Sn$_{3}$GeSi$_{3}$ (space group Cm, monoclinic), applied [001]–[010] shear of +1.5% by r²SCAN => average nearest-neighbour interatomic distance 2.477 angstrom, distance from tin to the closest atom in its first coordination shell 2.576 angstrom, longest Sn bond length in the first coordination shell 2.828 angstrom
Hf$_{5}$Zr$_{2}$N$_{7}$ (space group C2/m, monoclinic), +2% biaxial strain in (010), no Poisson relaxation by PBE => average nearest-neighbour interatomic distance 2.288 angstrom, distance from hafnium to the closest atom in its first coordination shell 2.266 angstrom, longest Hf bond length in the first coordination shell 2.347 angstrom
MoTe2, sheet, -1% uniaxial strain in its plane, at right angles to a shortest lattice vector by PBEsol (remark: doubtful) => near-Fermi-level density of states (DOS, window half-width ≈ 0.2 eV) 0.177 states/eV per atom
V$_{2}$TaTiC$_{4}$ (space group P2/c, monoclinic), +0.75% isotropic strain within the (100) plane by PBE => near-Fermi-level density of states (DOS, window half-width ≈ 0.4 eV) 0.438 states/eV per atom, strain energy per atom 2.068 meV/atom, average of the two in-plane principal stresses (tension taken as positive) 4.441 GPa
FeCo$_{6}$ (space group R$\bar{3}$m, rhombohedral), +1.5% biaxial strain in (0001), no Poisson relaxation by PBEsol => magnetization M 1.75 μ_B/atom
YAlN$_{2}$ (space group P3m1, trigonal) by PBEsol (remark: doubtful) => directionally averaged hole effective mass (harmonic mean) 1.969 mₑ
CsMnSe$_{2}$O$_{8}$ (space group C2, monoclinic) by PBE+U => magnetization M 0.00 μ_B/atom
MnCoSb$_{4}$ (space group P2/m, monoclinic) by PBE => magnetization M 0.31 μ_B/atom